- ordered Mg₀.₅Zn₀.₅O (space group P4/mmm), +3% uniaxial strain along [110], other dimensions held: HSE06 calculated band gap 3.1 eV [experiment: Mg0.5Zn0.5O (alloy): band gap = 4.5 eV (film)]